First-principles data

Task: estimate the r2SCAN result for the lithium calcium protactinium selenide Li2CaPaSe4 [I-4m2].
Answer: sizes of spin moments (with spin-orbit coupling, Pa) 0.90 μB

Q: What does r2SCAN give for CaGeSe2 [P4/mmm]?
A: The formation energy is -1.20 eV per atom.